Ti2Cu3Ga in Cmmm; GGA-PBEsol; isotropic aggregate VP: 5.114 km/s; transverse sound velocity vt of the polycrystalline aggregate: 2.348 km/s; ΘD (elastic): 329.8 K
TaCo3 in I4/mmm; AM05 (remark: doubtful: it includes the strain energy of another functional's geometry); formation energy from the elements: -0.2 eV per atom
orthorhombic CaZrO3 in Pnma, -1.6% uniaxial strain along [010]; LDA (VWN); computed lowest direct band-gap energy E_dir: 3.892 eV
HfZrTiSe6 in P312; rev-vdW-DF2; V/N: 24 Å³ per atom